crystal & symmetry & case & functional & remark & formation energy [eV/atom] \\
\hline
Cu₄AuAg & C2/m, #12 & 2/2 SL & MACE-MPA-0 (machine-learned potential) & - & 0.03 \\
Pb₂SrBaBr₂ & R3m, #160 & 1/1 SL & AM05 & doubtful: it includes the strain energy of another functional's geometry & -1.26 \\
Mo₄Ta & I4/m, #87 & - & PBEsol & - & -0.10 \\
ZrTaV2Ge2 & P4mm & - & r2SCAN & - & -0.59 \\